Q: What does r²SCAN with HSE06 band edges give for a S interstitial (S$_{\mathrm{i}}$) in 8H-ZnS (optimal growth conditions for forming the defect)?
A: The defect formation enthalpy with the Fermi energy at midgap is 2.25 eV.

Q: What does r²SCAN with HSE06 band edges give for a Nb substitutional on Mo (NbMo) in yttrium molybdenum oxide (Y$_{2}$Mo$_{3}$O$_{12}$) (P-42$_{1}$m) (on the 4e position, fractional coordinates 0.21, 0.71, 0.64)?
A: The emission linewidth at 300 K for electron capture by the 0 charge state is 0.65 eV.